Computed values

[GGA-PBEsol] W₂NbTa₃C₃ [No. 156], neutral tantalum self-interstitial, 36-atom supercell: density of states within about 0.4 eV of the Fermi energy = 0.378 states/eV per atom
[HSE] SnAg₅Se₆ [No. 12], neutral selenium-on-silver antisite (site 3 of 3), 36-atom supercell: density of states within about 0.4 eV of the Fermi energy = 0.334 states/eV per atom
[TPSS] Sc₃Mg₅ [No. 65], lutetium-for-scandium substitution (14-fold site), 1 out of 12: density of states within about 0.4 eV of the Fermi energy = 0.864 states/eV per atom
[HSE] AlZnMg₆ [No. 12], neutral zinc self-interstitial, 32-atom supercell: density of states within about 0.4 eV of the Fermi energy = 0.309 states/eV per atom
[vdW-DF] CuAg₅Sc₆ [No. 71], neutral silver vacancy (next to 6 Ag and 8 Sc), 24-atom supercell: density of states within about 0.4 eV of the Fermi energy = 1.082 states/eV per atom
[r²SCAN+SOC] AlInCu₂Ni₂Ti₂ [No. 115]: density of states within about 0.4 eV of the Fermi energy = 0.490 states/eV per atom
[GGA-PBEsol] TiTa2AlC2 [P63/mmc]: density of states within about 0.4 eV of the Fermi energy = 0.280 states/eV per atom
[HSE] C15 V₂Ta: density of states within about 0.4 eV of the Fermi energy = 1.141 states/eV per atom
[DFT-LDA] WTa₂Se₄Te₂ [No. 156], phosphorus-for-tellurium substitution (site 1 of 2), 1 out of 8 (remark: doubtful: the cells may differ in a second way, such as a distortion that only some of them made, so their differences needn't come from the stated change): density of states within about 0.4 eV of the Fermi energy = 0.564 states/eV per atom
[GGA-PBEsol] Fe₂YBSi [No. 107], neutral silicon-on-boron antisite, 25-atom supercell (remark: doubtful: it relaxed to a cell whose proportions differ from the given one's by over 8%): density of states within about 0.4 eV of the Fermi energy = 0.827 states/eV per atom, spin polarization near the Fermi level = -32.31 %, total spin magnetic moment of the cell = 6.694 Bohr magnetons, maximum site-projected spin moment = 1.090 Bohr magnetons
[HSE] C15 Al₂U, lutetium-for-uranium substitution, 1 out of 8 (remark: doubtful: the cells may be in different spin or electronic states, so their differences needn't come from the stated change): density of states within about 0.4 eV of the Fermi energy = 0.472 states/eV per atom, spin polarization near the Fermi level = 19.16 %, total spin magnetic moment of the cell = 23.46 Bohr magnetons, maximum site-projected spin moment = 2.667 Bohr magnetons
[HSE03] NbTiHfSi₆ [No. 8]: density of states within about 0.4 eV of the Fermi energy = 0.458 states/eV per atom